{"compound": "4H-SiC (P63mc) with Cd on 6.25% of the Si sites (3.0×10²¹ cm⁻³)", "system": "periodic array of neutral dopants, site beside 4 C (hexagonal), at the undoped r2SCAN lattice, site symmetry 3m, no spin-orbit coupling", "method": "r2SCAN meta-GGA", "remark": "not checked against measurements; another form is close in energy, and other methods may prefer it; the valence band edge is ill-defined", "computed second-lowest majority-spin in-gap impurity band, mean energy above the VBM [eV]": 0.59, "computed onset of the second-lowest majority-spin impurity band in the band gap above the VBM [eV]": 0.050, "computed top of the second-lowest majority-spin impurity band in the band gap, measured from the valence-band maximum [eV]": 0.89, "occupation fraction of the 2nd-lowest majority-spin gap-state band [%]": 34, "fraction of the second-lowest majority-spin impurity band in the gap localized on Cd [%]": 21, "share of the second-lowest majority-spin intragap impurity band carried by the host atoms adjacent to the Cd dopant [%]": 57}